First-principles data

* CuAu-ordered copper aluminium diselenide: an optimally tuned hybrid with spin-orbit coupling calculated E_gap 2.1 eV [measured: CuAlSe2 (I-42d): band gap 2.6 eV]
* rhombohedral ordered Hf₀.₅Ti₀.₅C(10-14) surface [R-3m, rhombohedral]: r2SCAN+rVV10 E_vac − EF 4.4 eV
* CrVO4-type iron(III) vanadate: r²SCAN crystallographic density Dx 3.99 g cm⁻³, energy relative to competing phases 12 meV atom⁻¹, atomization energy per atom 5.60 eV per atom [measured: FeVO4 (P-1): density 3.6 g/cm³]
* orthorhombic NbSiTi [Fmmm, orthorhombic]: r²SCAN shear modulus G 119 GPa, Young's modulus 291 GPa